amorphous In-Zn oxide (In:Zn = 2:1), In atom (with a share of the trapped electrons; neighbours O at 2.13, 2.27, 2.28, 2.34 and 2.43 Å; nearest metal In at 2.88 Å; 1.66 Å from the defect) at an O vacancy (charge 0; the missing O was bonded to 3 In; nearest metals In at 1.3 Å, In at 1.7 Å, In at 3.4 Å, Zn at 3.5 Å and In at 3.5 Å)
functional: r2SCAN meta-GGA
remark: such values missed their lab check, which had only other elements; a learned potential made the glass; the structure isn't a minimum in HSE06; it may ionize in a larger cell; includes a lasting rearrangement of the glass
quadrupole coupling C_Q of ¹¹⁵In: -103 MHz
field-gradient asymmetry η: 0.62